{"formula": "Ti3AuC", "sg": "Pm-3m", "case": "Hf at the Ti position, 1 in 21", "xc": "SOGGA", "remark": "doubtful: it includes the strain energy of another functional's geometry", "ΔE_sub [eV]": 0.17}
{"formula": "pentamolybdenum trisilicide (Mo5Si3)", "sg": "C2/c", "case": "C at the Si position (next to 8 Mo and 2 Si), 1 in 12", "xc": "PET-OMat-S (machine-learned potential)", "ΔE_sub [eV]": 2.82}
{"formula": "ScInAl2N4", "sg": "Pmm2", "case": "Zn at the Al position (site 1 of 2), 1 in 8", "xc": "DFT-PBEsol", "ΔE_sub [eV]": 3.75}
{"formula": "alpha-quartz GeO2", "sg": "P3121", "case": "Pd substituting for Ge, 1 in 9", "xc": "AM05", "remark": "doubtful: it includes the strain energy of another functional's geometry", "ΔE_sub [eV]": 6.59}
{"formula": "Nb3Si2", "sg": "P4/mbm", "case": "Sn at the Nb position (4-fold site), 1 in 18", "xc": "hybrid DFT (HSE06)", "ΔE_sub [eV]": 2.32}
{"formula": "Nb3B2", "sg": "P4/mbm", "case": "S at the B position, 1 in 12", "xc": "DFT (r2SCAN)", "ΔE_sub [eV]": 0.15}
{"formula": "La2Pt3GaSi4", "sg": "C222", "case": "Lu at the La position, 1 in 6", "xc": "WC", "remark": "doubtful: it includes the strain energy of another functional's geometry", "ΔE_sub [eV]": 0.86}
{"formula": "NaCrSe2", "sg": "P-3m1", "case": "Mn substituting for Cr, 1 in 9", "xc": "SevenNet-0 (machine-learned potential)", "ΔE_sub [eV]": 0.47}
{"formula": "La6As3TeSe2", "sg": "P-1", "case": "S at the Se position, 1 in 6", "xc": "DFT-PBEsol", "ΔE_sub [eV]": -0.21}
{"formula": "Y4Rh3Au", "sg": "P4/mmm", "case": "Hf at the Y position (13-fold site), 1 in 16", "xc": "DFT-PBEsol", "ΔE_sub [eV]": 0.32}
{"formula": "In2Ga4As5Sb", "sg": "Pm", "case": "Si at the Ga position (site 1 of 4), 1 in 8", "xc": "DFT (r2SCAN)", "remark": "doubtful", "ΔE_sub [eV]": 1.45}
{"formula": "MgLa5Sc2", "sg": "I4mm", "case": "In substituting for Mg, 1 in 4", "xc": "SCAN+rVV10", "remark": "doubtful: it includes the strain energy of another functional's geometry", "ΔE_sub [eV]": -1.11}
{"formula": "hafnium germanate (HfGeO4)", "sg": "P4/nbm", "case": "Ti at the Hf position, 1 in 8", "xc": "r2SCAN+D3(BJ)-ATM", "remark": "doubtful: it includes the strain energy of another functional's geometry", "ΔE_sub [eV]": 2.54}
{"formula": "Sc8Si3Te4Se", "sg": "R-3m", "case": "Mo at the Sc position (next to 3 Si and 3 Te), 1 in 16", "xc": "DFT-PBEsol", "ΔE_sub [eV]": 2.67}
{"formula": "Zr4PtCu", "sg": "P4/mmm", "case": "Au at the Pt position, 1 in 4", "xc": "r2SCAN+rVV10", "ΔE_sub [eV]": 1.03}
{"formula": "CoNiAs", "sg": "F-43m", "case": "Pd at the Co position, 1 in 8", "xc": "rev-vdW-DF2", "remark": "doubtful: it includes the strain energy of another functional's geometry", "ΔE_sub [eV]": 0.16}